solid Cr(C6H7N)(CO)3 (C6H7N has SMILES Nc1ccccc1), molecular crystal, space group P-1, 2 formula units per primitive cell; rev-vdW-DF2; density ρ 1.701 g cm⁻³; lowest non-acoustic phonon frequency at the Gamma point 39 1/cm
rock salt AlN with Zn on 4.17% of the cation sites and O on 4.17% of the anion sites, stress-free, one quasi-random Al46Zn2N46O2 cell; r2SCAN meta-GGA (remark: not checked against measurements); a 4.051 Å